harmonic transition-state theory on optB88-vdW//rev-vdW-DF2 predicts that dissociation of adsorbed cyclo[C(CH(CH2)2)CCHC(CH3)(O)CCH] into cyclo[C(CH(CH)(CH2))CCHC(CH3)(O)CCH]* and H* on Ru(10-15) (remark: the same calculation in rev-vdW-DF2 missed its lab check on barriers) has a log10 of the forward rate constant in s⁻¹ at 200 °C of 8.6, a log10 of the forward rate constant in s⁻¹ at 300 °C of 9.3, a log10 of the forward rate constant in s⁻¹ at 400 °C of 9.9 and a log₁₀(k_−1/s⁻¹), reverse step, per site with θ = 1 for each reacting adsorbate, T = 300 °C of 5.4.

harmonic transition-state theory on rev-vdW-DF2 gives the I-transfer step from adsorbed CH3I to the Co(0001) surface, CH3I* → CH3* + I* (remark: this method missed its lab check on barriers) a log10 of the forward rate constant in s⁻¹ at 200 °C of 10.0, a log10 of the forward rate constant in s⁻¹ at 300 °C of 10.8, a log10 of the forward rate constant in s⁻¹ at 400 °C of 11.3, a log₁₀(k_−1/s⁻¹), reverse step, per site with θ = 1 for each reacting adsorbate, T = 300 °C of -2.9 and a log10 of the reaction probability per gas-surface collision at 300 °C of 0.0.

harmonic transition-state theory on RPBE//rev-vdW-DF2 gives the reaction Rh(cyclo[CCHCHCHCH])(CO)2* → Rh(CO)2* + cyclo[CCHCHCHCH]* on Si-terminated MnP-type RhSi(011) (axes b < a < c) a log10 of the forward rate constant in s⁻¹ at 200 °C of 6.3, a log10 of the forward rate constant in s⁻¹ at 300 °C of 7.5, a log10 of the forward rate constant in s⁻¹ at 400 °C of 8.3 and a log₁₀(k_−1/s⁻¹), reverse step, per site with θ = 1 for each reacting adsorbate, T = 300 °C of 3.4.

harmonic transition-state theory on optB88-vdW//rev-vdW-DF2 gives IrF* → Ir* + F* on Ir(211) (remark: the same calculation in rev-vdW-DF2 missed its lab check on barriers) a log10 of the forward rate constant in s⁻¹ at 200 °C of 4.0, a log10 of the forward rate constant in s⁻¹ at 300 °C of 5.5, a log10 of the forward rate constant in s⁻¹ at 400 °C of 6.5 and a log₁₀(k_−1/s⁻¹), reverse step, per site with θ = 1 for each reacting adsorbate, T = 300 °C of 9.2.

harmonic transition-state theory on rev-vdW-DF2 gives the reaction cyclo[C(CHC)CHCHCHCH]* → cyclo[C(CC)CHCHCHCH]* + H* on Mo(110) (remark: this method missed its lab check on barriers) a log10 of the forward rate constant in s⁻¹ at 200 °C of 6.1, a log10 of the forward rate constant in s⁻¹ at 300 °C of 7.4, a log10 of the forward rate constant in s⁻¹ at 400 °C of 8.3 and a log₁₀(k_−1/s⁻¹), reverse step, per site with θ = 1 for each reacting adsorbate, T = 300 °C of 4.6.

harmonic transition-state theory on optB88-vdW//rev-vdW-DF2 gives SiCl2* → SiCl* + Cl* on Si-precovered Ni/Si-terminated NiSi(111) (13.0 Si/nm²) (lateral cell area: 1.16 nm²) (remark: the same calculation in rev-vdW-DF2 missed its lab check on clean surfaces' barriers) a log10 of the forward rate constant in s⁻¹ at 200 °C of 6.3, a log10 of the forward rate constant in s⁻¹ at 300 °C of 7.5, a log10 of the forward rate constant in s⁻¹ at 400 °C of 8.3, a log₁₀(k_−1/s⁻¹), reverse step, per site with θ = 1 for each reacting adsorbate, T = 300 °C of 5.8 and a log10 of the reaction probability per gas-surface collision at 300 °C of 0.0.

harmonic transition-state theory on rev-vdW-DF2 gives splitting of chemisorbed AlH2Cl into adsorbed AlH2 and a chlorine adatom on Al-terminated Al3Ti(110) (remark: this method missed its lab check on barriers) a log10 of the forward rate constant in s⁻¹ at 200 °C of 9.7, a log10 of the forward rate constant in s⁻¹ at 300 °C of 10.2, a log10 of the forward rate constant in s⁻¹ at 400 °C of 10.6, a log₁₀(k_−1/s⁻¹), reverse step, per site with θ = 1 for each reacting adsorbate, T = 300 °C of 12.3 and a log10 of the reaction probability per gas-surface collision at 300 °C of 0.0.

harmonic transition-state theory on r2SCAN+rVV10//rev-vdW-DF2 predicts that the N-transfer step from adsorbed NHN to the Rh(111) surface, NHN* → NH* + N* (remark: the same calculation in rev-vdW-DF2 missed its lab check on barriers; the slab's lower magnetic state isn't used) has a log10 of the forward rate constant in s⁻¹ at 200 °C of 2.9, a log10 of the forward rate constant in s⁻¹ at 300 °C of 4.6, a log10 of the forward rate constant in s⁻¹ at 400 °C of 5.9 and a log₁₀(k_−1/s⁻¹), reverse step, per site with θ = 1 for each reacting adsorbate, T = 300 °C of -9.7.

harmonic transition-state theory on optB88-vdW//rev-vdW-DF2 predicts that splitting of chemisorbed SiF3 into adsorbed SiF2 and a fluorine adatom on Si-terminated NbSi2(10-12) (remark: the same calculation in rev-vdW-DF2 missed its lab check on barriers) has a log10 of the forward rate constant in s⁻¹ at 200 °C of 9.9, a log10 of the forward rate constant in s⁻¹ at 300 °C of 10.4, a log10 of the forward rate constant in s⁻¹ at 400 °C of 10.7 and a log₁₀(k_−1/s⁻¹), reverse step, per site with θ = 1 for each reacting adsorbate, T = 300 °C of 12.8.

harmonic transition-state theory on r2SCAN+rVV10//rev-vdW-DF2 predicts that the reaction CHC* + O* → C2* + OH* on the W(110) surface (remark: the same calculation in rev-vdW-DF2 missed its lab check on barriers) has a log10 of the forward rate constant in s⁻¹ at 200 °C, per site at unit coverages of -6.2, a log10 of the forward rate constant in s⁻¹ at 300 °C, per site at unit coverages of -2.8, a log10 of the forward rate constant in s⁻¹ at 400 °C, per site at unit coverages of -0.4 and a log₁₀(k_−1/s⁻¹), reverse step, per site with θ = 1 for each reacting adsorbate, T = 300 °C of 7.1.

harmonic transition-state theory on rev-vdW-DF2 gives PH2* -> PH* + H* on δ-Ni2Si(100) with Ni termination, in the b < a < c setting (remark: this method missed its lab check on barriers) a log10 of the forward rate constant in s⁻¹ at 200 °C of 9.7, a log10 of the forward rate constant in s⁻¹ at 300 °C of 10.3, a log10 of the forward rate constant in s⁻¹ at 400 °C of 10.7 and a log₁₀(k_−1/s⁻¹), reverse step, per site with θ = 1 for each reacting adsorbate, T = 300 °C of 10.7.

harmonic transition-state theory on rev-vdW-DF2 gives the reaction SiH2OC(CH3)(CHC(CH3)(O))* → SiHOC(CH3)(CHC(CH3)(O))* + H* on Cu(111) (remark: this method missed its lab check on barriers) a log10 of the forward rate constant in s⁻¹ at 200 °C of 10.2, a log10 of the forward rate constant in s⁻¹ at 300 °C of 10.7, a log10 of the forward rate constant in s⁻¹ at 400 °C of 11.0 and a log₁₀(k_−1/s⁻¹), reverse step, per site with θ = 1 for each reacting adsorbate, T = 300 °C of 11.4.

harmonic transition-state theory on r2SCAN+rVV10//rev-vdW-DF2 predicts that the elementary step HCHO* + * → HCO* + H* on tetragonal MoSi2(112) with Si termination (remark: the same calculation in rev-vdW-DF2 missed its lab check on barriers) has a log10 of the forward rate constant in s⁻¹ at 200 °C of 1.4, a log10 of the forward rate constant in s⁻¹ at 300 °C of 3.5, a log10 of the forward rate constant in s⁻¹ at 400 °C of 4.9, a log₁₀(k_−1/s⁻¹), reverse step, per site with θ = 1 for each reacting adsorbate, T = 300 °C of 4.4 and a log10 of the reaction probability per gas-surface collision at 300 °C of 0.0.

harmonic transition-state theory on optB88-vdW//rev-vdW-DF2 gives the surface reaction MoF(ads) → Mo(ads) + F(ads) on Si-terminated Mo3Si(110) (remark: the same calculation in rev-vdW-DF2 missed its lab check on barriers; the saddle has no imaginary mode on a rigid slab; an earlier saddle may be higher) a log10 of the forward rate constant in s⁻¹ at 200 °C of 1.1, a log10 of the forward rate constant in s⁻¹ at 300 °C of 3.0, a log10 of the forward rate constant in s⁻¹ at 400 °C of 4.3 and a log₁₀(k_−1/s⁻¹), reverse step, per site with θ = 1 for each reacting adsorbate, T = 300 °C of 7.3.

harmonic transition-state theory on optB88-vdW//rev-vdW-DF2 gives cyclopentadiene dehydrogenation (CpH* → (Cp)* + H*) on Si-terminated CoSi2(111) (remark: the same calculation in rev-vdW-DF2 missed its lab check on barriers) a log10 of the forward rate constant in s⁻¹ at 200 °C of 6.5, a log10 of the forward rate constant in s⁻¹ at 300 °C of 8.0, a log10 of the forward rate constant in s⁻¹ at 400 °C of 9.1, a log₁₀(k_−1/s⁻¹), reverse step, per site with θ = 1 for each reacting adsorbate, T = 300 °C of 7.2 and a log10 of the reaction probability per gas-surface collision at 300 °C of -2.8.

harmonic transition-state theory on optB88-vdW//rev-vdW-DF2 gives Pt(CH2)(CH3)* → Pt(CH3)* + CH2* on Si-terminated PtSi(011) (b < a < c) (remark: the same calculation in rev-vdW-DF2 missed its lab check on barriers) a log10 of the forward rate constant in s⁻¹ at 200 °C of 8.0, a log10 of the forward rate constant in s⁻¹ at 300 °C of 8.8, a log10 of the forward rate constant in s⁻¹ at 400 °C of 9.5 and a log₁₀(k_−1/s⁻¹), reverse step, per site with θ = 1 for each reacting adsorbate, T = 300 °C of 9.5.

harmonic transition-state theory on r2SCAN+rVV10//rev-vdW-DF2 predicts that Al(CH3CH(CH2)CH3)(acac)* → Al(acac)* + CH3CH(CH2)CH3* on the Al/Co-terminated CoAl(110) surface (acac: acetylacetonate) (remark: the same calculation in rev-vdW-DF2 missed its lab check on barriers; the program warned about an electronic state; an earlier saddle may be higher; the slab's lower magnetic state isn't used) has a log10 of the forward rate constant in s⁻¹ at 200 °C of 8.2, a log10 of the forward rate constant in s⁻¹ at 300 °C of 9.4 and a log10 of the forward rate constant in s⁻¹ at 400 °C of 10.2.

harmonic transition-state theory on r2SCAN+rVV10//rev-vdW-DF2 predicts that the surface reaction SiF2N(CH3)2_ads → N(CH3)2_ads + SiF2_ads on C54 TiSi2(111), Si termination (remark: the same calculation in rev-vdW-DF2 missed its lab check on barriers) has a log10 of the forward rate constant in s⁻¹ at 200 °C of 4.8, a log10 of the forward rate constant in s⁻¹ at 300 °C of 6.5, a log10 of the forward rate constant in s⁻¹ at 400 °C of 7.6 and a log₁₀(k_−1/s⁻¹), reverse step, per site with θ = 1 for each reacting adsorbate, T = 300 °C of 10.7.

harmonic transition-state theory on r2SCAN+rVV10//rev-vdW-DF2 gives the reaction CH2NH* → CH2* + NH* on N/Ti-terminated TiN(100) (remark: the same calculation in rev-vdW-DF2 missed its lab check on barriers; the barrier may be too low, as DFT didn't follow the whole path) a log10 of the forward rate constant in s⁻¹ at 200 °C of -2.3, a log10 of the forward rate constant in s⁻¹ at 300 °C of 0.4, a log10 of the forward rate constant in s⁻¹ at 400 °C of 2.3, a log₁₀(k_−1/s⁻¹), reverse step, per site with θ = 1 for each reacting adsorbate, T = 300 °C of 8.2 and a log10 of the reaction probability per gas-surface collision at 300 °C of -6.5.

harmonic transition-state theory on optB88-vdW//rev-vdW-DF2 predicts that cyclo[CH(SiH3)CHCHCHCH](ads) → Cp(ads) + SiH3(ads) on the mixed Ru/Si-terminated (110) surface of CsCl-structured RuSi (remark: the same calculation in rev-vdW-DF2 missed its lab check on barriers; it probably has a faster way to split) has a log10 of the forward rate constant in s⁻¹ at 200 °C of 4.5, a log10 of the forward rate constant in s⁻¹ at 300 °C of 6.2, a log10 of the forward rate constant in s⁻¹ at 400 °C of 7.4, a log₁₀(k_−1/s⁻¹), reverse step, per site with θ = 1 for each reacting adsorbate, T = 300 °C of 7.1 and a log10 of the reaction probability per gas-surface collision at 300 °C of 0.0.

harmonic transition-state theory on optB88-vdW//rev-vdW-DF2 gives the reaction Sc(acac)* → Sc(CH3C(O)CHC(CH2)O)* + H* on Sc/Si-terminated ScSi(010) (axes c < a < b) (acac: acetylacetonate) (remark: the same calculation in rev-vdW-DF2 missed its lab check on barriers; the program warned about an electronic state; the barrier may be too low, as DFT didn't follow the whole path) a log10 of the forward rate constant in s⁻¹ at 200 °C of 5.4, a log10 of the forward rate constant in s⁻¹ at 300 °C of 6.6, a log10 of the forward rate constant in s⁻¹ at 400 °C of 7.5 and a log₁₀(k_−1/s⁻¹), reverse step, per site with θ = 1 for each reacting adsorbate, T = 300 °C of 6.8.

harmonic transition-state theory on r2SCAN+rVV10//rev-vdW-DF2 gives the reaction HMe-amd* → Me-amd* + H* on Al/Sc-terminated Al3Sc(111) (HMe-amd: N,N'-dimethylacetamidine, Me-amd: N,N'-dimethylacetamidinate) (remark: the same calculation in rev-vdW-DF2 missed its lab check on barriers) a log10 of the forward rate constant in s⁻¹ at 200 °C of 6.9, a log10 of the forward rate constant in s⁻¹ at 300 °C of 8.2, a log10 of the forward rate constant in s⁻¹ at 400 °C of 9.1, a log₁₀(k_−1/s⁻¹), reverse step, per site with θ = 1 for each reacting adsorbate, T = 300 °C of 1.4 and a log10 of the reaction probability per gas-surface collision at 300 °C of 0.0.

harmonic transition-state theory on optB88-vdW//rev-vdW-DF2 predicts that the decomposition IrCl(CO)2* → Ir(CO)2* + Cl* over Si-terminated IrSi(011), indexed with b < a < c (remark: the same calculation in rev-vdW-DF2 missed its lab check on barriers) has a log10 of the forward rate constant in s⁻¹ at 200 °C of 6.0, a log10 of the forward rate constant in s⁻¹ at 300 °C of 7.2, a log10 of the forward rate constant in s⁻¹ at 400 °C of 8.0 and a log₁₀(k_−1/s⁻¹), reverse step, per site with θ = 1 for each reacting adsorbate, T = 300 °C of 0.5.

harmonic transition-state theory on rev-vdW-DF2 gives the reaction AlCpCl* → AlCl* + (Cp)* on Al-terminated Al3Ta(110) (remark: this method missed its lab check on barriers) a log10 of the forward rate constant in s⁻¹ at 200 °C of 5.3, a log10 of the forward rate constant in s⁻¹ at 300 °C of 6.6, a log10 of the forward rate constant in s⁻¹ at 400 °C of 7.6 and a log₁₀(k_−1/s⁻¹), reverse step, per site with θ = 1 for each reacting adsorbate, T = 300 °C of 10.7.